Task: estimate the r²SCAN result for In-substituted 3C-SiC (F-43m) at a doping level of 3.0×10²¹ atoms/cm³ (6.25% of C lattice positions) (regularly spaced neutral dopants, constrained to the pristine r2SCAN cell, no SO coupling) (remark: not checked against measurements; the valence band edge is ill-defined).
Answer: calculated mean energy of the lowest minority-channel dopant-induced gap band relative to the valence-band maximum 1.15 eV, calculated bottom of the lowest-lying minority-spin impurity band within the bandgap, relative to the VBM 0.94 eV, calculated E_top − E_VBM of the lowest minority-spin in-gap impurity band 1.65 eV, occupancy f of the lowest minority-spin impurity band (IB) in the gap 99 %, fraction on In of the lowest minority-spin impurity band in the gap 30 % and weight of the lowest minority-spin in-gap impurity band on the atoms neighboring In 27 %